DFT results

With HSE06 hybrid DFT, we obtain for Sr2YO3F (P4/nmm) a calculated min. direct gap of 4.615 eV. In the lab, unstrained Al2O3 (θ, C2/m) shows a band gap of 7.4 eV. With DD-r²SCANH, we obtain for theta-Al2O3 ([100]–[010] shear strain: +3.38%) a calculated VBM–CBM gap of 8.44 eV. With DFT (PBEsol), we obtain for LiScSeTe (R3m) a hole effective mass (harmonic mean over directions) of 1.043 m₀. Experimentally, SrCu2O2 (I41/amd) has a band gap of 3.3 eV (tetragonal, direct). Calculations on SrCu2O2 (I41/amd) with HSEsol yield a calculated min. direct gap of 3.118 eV. Calculations on C3H5AuClN (P21/m) with HSE06+D3 yield a volume per atom of 12.9 Å³ per atom. Calculations on VAg3 (P63/mmc) with rSCAN yield a magnetic moment of 0.00 μB/atom. Calculations on GdNiPb2 (P4/nmm) with PET-OMat-S (machine-learned potential) (remark: without LO-TO splitting) yield a highest phonon wavenumber at q = 0 (without LO–TO splitting) of 146 cm^-1. Calculations on Ti4FeRh (P4/mmm) with DFT-LDA (remark: doubtful: it includes the strain energy of another functional's geometry) yield a ΔHf of -0.46 eV/atom. With DFT (PBEsol), we obtain for CoNi4Cu3 (Cmmm) a volume per atom of 10.7 Å³ per atom. With PET-MAD-S 1.6 (machine-learned potential), we obtain for TiMo3N4 (P2/m) a K0 of 266 GPa. With PET-OMat-S (machine-learned potential), we obtain for YTlSeTe (P-6m2) a volume per atom of 32.3 Å³ per atom. Calculations on Na2LaSbSe4 (P2/m) with RPA@r²SCAN (remark: doubtful: it includes the strain energy of another functional's geometry) yield a ΔHf of -1.32 eV/atom. With DFT (PBEsol), we obtain for URu3B2 (P6/mmm) a magnetic moment of 0.22 μB/atom. With PET-OMat-S+D3(BJ) (machine-learned potential), we obtain for GeI3F (Pnma) (at 4.5 GPa) a volume per atom of 28.8 Å³ per atom. Calculations on CoCu5Ni2 (I4/mmm) with DFT (PBEsol) (remark: without LO-TO splitting) yield a highest phonon wavenumber at q = 0 (without LO–TO splitting) of 286 cm^-1. With rVV10, we obtain for C10H10Br2N2 (P-1) (external pressure of 3 GPa) a volume per atom of 10.0 Å³ per atom.